Calculated properties

DFT (r2SCAN) run on Ti2Hf2N3 [C2/m] finished: ratio of the second-greatest to the greatest of the three principal plasma energies = 0.90, share of sunlight that a flat surface absorbs = 44 %, transmittance of daylight through a film 200 nm thick = 0.00 %, plasmonic quality −ε1/ε2 at 555 nm = 0.00, reflectance at 555 nm = 50 %, contrast of the reflectance between polarisations at 555 nm = 4 points